Calculated properties

Ga2Fe2Te5 (R-3m); r²SCAN; formation energy -0.18 eV per atom
manganese titanate (R3c), (11-26) slab; r2SCAN+U; surface energy 1.34 J/m²
Ir2Ni5Ta2Se (P4/nmm), spin-restricted; r2SCAN+rVV10; formation energy -0.43 eV per atom
Sc7N (P63/mmc); r²SCAN (remark: the magnetic order is undecided); largest atomic moment 0.45 μB; magnetisation 0.00 T; size of the spin polarisation at Fermi level 0.00 %; lead of parallel spins over the best other order 0.0 meV per magnetic atom
Ge2WO5 (P1); r²SCAN; volume 14.9 Å³ per atom
RhPt3O5 (P42/m); r2SCAN+rVV10; formation energy -0.62 eV per atom
Al6In2BeSiN10 (P1); HSE06; formation energy -1.10 eV per atom
Ru6Si (Cmcm); r²SCAN; formation energy -0.16 eV per atom